antiferrodistortive SrTiO3, Ti-site Cu (Cu_Ti), total spin moment of 2 μB in the -1 charge state and 1 μB in the -2 charge state by HSE06 + one-dimensional multiphonon theory (remark: depends on the cell's size; may include a distortion of the host itself; other routes probably dominate; such values missed their lab check badly, and real capture can be far faster) => direct MPE hole capture cross section at room temperature (initial charge -2) 3.7e-15 cm², direct MPE hole capture cross section at 150 K (initial charge -2) 5.7e-15 cm², direct MPE hole capture cross section at 450 K (initial charge -2) 3e-15 cm², hole capture coefficient Cp at room temperature by direct multiphonon capture, initial charge state -2 2.4e-08 cm³/s, local Arrhenius activation energy of the cross-section for capturing a hole at charge -2, near 300 K -0.01 eV